Q: What does r2SCAN+rVV10 give for monoclinic ZnRbPS4 [P21/m]?
A: The m_h* (∥ b) is 0.72 m₀, the hole effective mass at 21° from the normal to the bc plane is 2.2 m₀ and the hole effective mass m_h* at 6° to the [10−1] axis is 4.8 m₀.

Task: estimate the r²SCAN result for Nb2RuGa3 [P63/mmc].
Answer: CIE L* 77, CIELAB a* 1, CIELAB b* (+ yellow, − blue) 1 and CIELAB chroma 1

Q: What does r²SCAN give for triclinic Bi4Cs6O9 [P-1]?
A: The bandgap pressure coefficient α_P is 43.5 meV/GPa, the calculated band-gap deformation potential dE_g/d ln V is -0.90 eV, the calculated logarithmic volume derivative of the minimum direct bandgap is -0.93 eV and the bulk modulus under hydrostatic loading is 20.8 GPa.

Task: estimate the r²SCAN result for BaSr2LaIr [P4/mmm].
Answer: plasma frequency 2.31 eV, root-mean-square Fermi velocity 3.34 ×10⁵ m/s, λ × ρ_0 33.1 ×10⁻¹⁶ Ω m², minimum plasma frequency 2.18 eV, ω_p,max 2.55 eV and ρλ product along the best axis 27.7 ×10⁻¹⁶ Ω m²

Q: What does r²SCAN give for cubic GaCu4Zr [F-43m]?
A: The B_0 is 146 GPa.

Q: What does r2SCAN+U give for orthorhombic MnCs3O4 [Imm2]?
A: The elastic stiffness constant C11 is 42.5 GPa, the elastic stiffness constant C12 is 20.4 GPa, the elastic stiffness constant C13 is 12.3 GPa, the elastic stiffness constant C22 is 43.0 GPa, the elastic stiffness constant C23 is 18.9 GPa and the elastic stiffness constant C33 is 47.3 GPa.

Task: estimate the r²SCAN result for orthorhombic Cr2SiB2 [Cmmm].
Answer: elastic stiffness constant C11 552 GPa, elastic stiffness constant C12 163 GPa, elastic stiffness constant C13 160 GPa, elastic stiffness constant C22 610 GPa, elastic stiffness constant C23 160 GPa and elastic stiffness constant C33 495 GPa

Task: estimate the r²SCAN result for tetragonal InMnRh2 [P4/mmm].
Answer: Rh 4d contribution to N(E_F) in states per eV per Rh atom 0.44, Mn 3d contribution to N(E_F) in states per eV per Mn atom 0.31, In 5s contribution to N(E_F) in states per eV per In atom 0.032 and In 5p contribution to N(E_F) in states per eV per In atom 0.14

Q: What does r²SCAN give for hexagonal ScLa3P5 [P63/mcm]?
A: The ε_1 at 633 nm is 11 and the ε″(633 nm) is 8.6.

Task: estimate the r²SCAN result for Ag2Al13 [P-1].
Answer: wavelength at the reflectance minimum 600 nm and reflectance at the dip minimum 83 %

Task: estimate the HSE result for trigonal Nb7LaO19 [P321].
Answer: calculated E_g (direct) 3.79 eV and calculated band gap including spin-orbit coupling 3.56 eV

Task: estimate the r²SCAN result for monoclinic AgGe13Si17P [Pm].
Answer: calculated E_gap 0.00 eV

Q: What does r²SCAN give for rhombohedral Rh2MgBiO6 [R3]?
A: The volume is 11.4 Å³ per atom.

Task: estimate the HSE result for monoclinic ScFeCsF6 [C2].
Answer: calculated E_g (direct) 4.17 eV

Q: What does r²SCAN give for Mn2Ga2Sn [C2/m]?
A: The density of states at the Fermi level with spin-orbit coupling is 0.34 per eV per atom.

Task: estimate the r²SCAN result for tetragonal HfMgSc2N [P4/mmm].
Answer: asymmetry parameter η of the Hf EFG tensor 0.00, modulus of the hafnium nuclear quadrupole coupling e²Qq/h 3410 MHz, maximum hafnium nuclear quadrupole resonance (NQR) frequency 731 MHz, main component V_zz of the EFG tensor at N -0.72 ×10²¹ V/m², asymmetry parameter η of the N EFG tensor 0.00 and modulus of the nitrogen nuclear quadrupole coupling e²Qq/h 0.355 MHz